DFT results

crystal & space group & theory & result \\
\hline
Ge2Sb2Se2Te3 & Cm & DFT-PBEsol & average nearest-neighbor distance around Ge (CN = 6) 2.917 Å \\
ordered ZrSi0.5Ge1.5 & Cm, no. 8 & DFT-PBEsol & average nearest-neighbor distance around Ge (CN = 6) 2.698 Å; average nearest-neighbor distance around Si (CN = 6) 2.691 Å \\
SnGe3Se2S2 & Pm, no. 6 & DFT-PBEsol & average nearest-neighbor distance around Ge (CN = 6) 2.809 Å \\
Bi2SnGeO7 & Imma, no. 74 & DFT-PBE & average nearest-neighbor distance around Ge (CN = 6) 1.962 Å \\
Sn4PbGeTe6 & C2/m, no. 12 & DFT-r2SCAN & average nearest-neighbor distance around Ge (CN = 6) 3.067 Å; average nearest-neighbor distance around Pb (CN = 6) 3.220 Å \\